Calculated properties

formula, symmetry, system, method, remark, result
Li2TeI6, -, "neutral Li vacancy in a sheet, 63-atom cell", LDA, -, M_tot per cell 1 μ_B; largest on-site spin moment 0.104 μ_B
BaTiV2O8, C2/m, "P substituting for O (site 1 of 3), 1 in 32", r2SCAN, -, M_tot per cell 0.998 μ_B; largest on-site spin moment 0.185 μ_B
strontium hydride iodide, -, "selenium-on-iodine substitution in a sheet, 1 of 8 replaced", PBEsol, -, M_tot per cell 1 μ_B
PbBiVO₅, P1̄, "neutral bismuth vacancy defect, 32-atom supercell", LDA+U, -, M_tot per cell 1.001 μ_B; largest on-site spin moment 0.223 μ_B
Pb₃CdSeTe₃, Pmmm, "neutral lead vacancy defect (site 2 of 2), 32-atom supercell", LDA, -, M_tot per cell 0.001 μ_B; largest on-site spin moment 0.000 μ_B
tetragonal barium tungsten oxide, -, "gadolinium-on-barium substitution, with 25% gadolinium", PBEsol, -, M_tot per cell 6.094 μ_B; largest on-site spin moment 6.691 μ_B
strontium dialuminate, C2/c, "lead-on-aluminum substitution (site 1 of 2), 1 of 16 replaced", r2SCAN, -, M_tot per cell 1 μ_B; largest on-site spin moment 0.268 μ_B
NaAgF2, R-3m, "Hg substituting for Na, 1 in 7", PBEsol, doubtful, M_tot per cell 0.407 μ_B; largest on-site spin moment 0.087 μ_B
KCdBiCl₆, P312, "neutral fluorine in an interstitial position, 27-atom supercell", mBEEF, -, M_tot per cell 1 μ_B; largest on-site spin moment 0.400 μ_B
BeZnSe₂, Pna2₁, "chlorine-on-selenium substitution (site 1 of 2), 1 of 16 replaced", r²SCAN+D3(BJ), -, M_tot per cell 1 μ_B; largest on-site spin moment 0.141 μ_B
LaCrS₃, Pnma, "antimony-on-sulfur substitution (next to 2 Cr), 1 of 24 replaced", r2SCAN, -, M_tot per cell 24.9 μ_B; largest on-site spin moment 3.062 μ_B
InGaN₂, Amm2, "neutral gallium vacancy defect (site 2 of 2), 32-atom supercell", r2SCAN, -, M_tot per cell 3 μ_B; largest on-site spin moment 0.701 μ_B
Pb3SnO6, R-3, "In substituting for Pb (site 1 of 2), 8.33% In", PBEsol, "doubtful: the moment doesn't fit the electron count, so bands are partly filled on this k-mesh", M_tot per cell 0.724 μ_B; largest on-site spin moment 0.026 μ_B
CdZn₃O₄, Pm, "neutral zinc vacancy defect (site 1 of 6), 32-atom supercell", PBEsol, "doubtful: the moment doesn't fit the electron count, so bands are partly filled on this k-mesh", M_tot per cell 1.532 μ_B; largest on-site spin moment 0.330 μ_B
CdMn2Br6, -, "neutral Mn vacancy in a sheet, 36-atom cell", r2SCAN, -, M_tot per cell 33 μ_B; largest on-site spin moment 4.494 μ_B
magnesium metavanadate, C2/m, "zinc-on-vanadium substitution, 1 of 6 replaced", HSE06, "doubtful: the run may have ended in a false, metastable or unconverged electronic or spin state", M_tot per cell 1 μ_B; largest on-site spin moment 1.238 μ_B
ilmenite-type zinc metagermanate, -, "niobium-on-germanium substitution, with 7.14% niobium", GAM, -, M_tot per cell 0.924 μ_B; largest on-site spin moment 0.661 μ_B
Ga₄As₃Sb, P1, "iron-on-gallium substitution (site 8 of 8), 1 of 16 replaced", r2SCAN, "doubtful: the moment doesn't fit the electron count, so bands are partly filled on this k-mesh", M_tot per cell 3.867 μ_B; largest on-site spin moment 3.416 μ_B
WMo3Se4Te4, Pmm2, "Ta substituting for Mo (site 3 of 3), 1 in 6", LDA, "doubtful: the moment doesn't fit the electron count, so bands are partly filled on this k-mesh", M_tot per cell 0.658 μ_B; largest on-site spin moment 0.126 μ_B
cubic perovskite RbUO₃, -, "potassium-on-rubidium substitution, 1 of 8 replaced", TASK, -, M_tot per cell 7.994 μ_B; largest on-site spin moment 1.152 μ_B
GeAs₂Te₄, R3̄m, "iron-on-germanium substitution, with 25% iron", mBJ, -, M_tot per cell 4 μ_B; largest on-site spin moment 3.215 μ_B
Ga₃AlP₂Sb₂, C2, "neutral gallium antisite on the antimony site, 32-atom supercell", r2SCAN, "doubtful: the moment doesn't fit the electron count, so bands are partly filled on this k-mesh", M_tot per cell 1.222 μ_B; largest on-site spin moment 0.183 μ_B
SrZnB₂O₅, C2, "neutral boron vacancy defect, 27-atom supercell", TM, -, M_tot per cell 1 μ_B; largest on-site spin moment 0.459 μ_B
VTaO₄, C2/m, "neutral tantalum interstitial, 36-atom supercell", r2SCAN, -, M_tot per cell 17 μ_B; largest on-site spin moment 2.031 μ_B